First-principles data

SiO2 on Si0.75Ge0.25(001) coherently strained to Si, Si dangling bond (backed by two Si and one Ge, a model of the Pb1 centre) near the interface, 1.0 Å into the Si0.75Ge0.25 from interface 1, total charge -1, reaction: Si-H + H in a bond of the channel → bare Si + H2; HISS (remark: one path at one site in one model; the bonds that change differ from those named; the reactants have a lower arrangement; the same calculation in HSE06 missed its lab check); energy of the initial state relative to the neutral dangling bond alone, H2 in the gas and an electron at the conduction edge of Si0.75Ge0.25 -0.12 eV